monoclinic SrPdF5 in C2/c; r2SCAN+rVV10; maximum magnetic moment on an individual atom: 0.44 μ_B; μ_0M: 0.00 T; energy of the lowest non-ferromagnetic order relative to the ferromagnetic state: -62 meV per magnetic atom
rhombohedral InSb2Se4 in R-3m; r2SCAN+rVV10; magnetic moment per atom: 0.00 Bohr magnetons per atom